Calculated properties

F loss from WOF4* to give WOF3* and F* on the Si-terminated (112) facet of tetragonal-phase WSi2 already carrying 12.1 O adatoms per nm², simulation cell of 1.24 nm² in the surface plane / r²SCAN+rVV10//rev-vdW-DF2 (remark: the same calculation in rev-vdW-DF2 missed its lab check on clean surfaces' barriers; the barrier may be too high, as the path starts above the reactants' lowest state; the surface itself rearranges; the layer rearranges into a higher form than its reference, and a lower one may exist; may include a further rebuilding of the surface; DFT didn't follow the whole path; an earlier saddle may be higher; the clean surface's value is doubtful) / change in transition-state energy from the clean surface, with both energies relative to the gas: 0.14 eV